Within r2SCAN, B3N2P in Fmm2 (at a pressure of 1 GPa) is found to have a calculated smallest direct gap of 0.640 eV. Within rev-vdW-DF2, AgC4N3 in Ima2 (+1.6% biaxial strain in the (010) plane) is found to have a hole mass (harmonic mean over directions) of 6.518 m_e, an energy relative to the unstrained cell of 1.874 meV/atom and a mean in-plane stress, positive in tension of 1.344 GPa. Within HSE06, Cs3RbSe2 in I-42d is found to have a calculated band gap of 2.6 eV. Li2GaMnSe4 in P2/m (on the lattice of Li2ScMnSe4) was studied in r2SCAN, where its magnetic moment equals 0.5 μB per atom.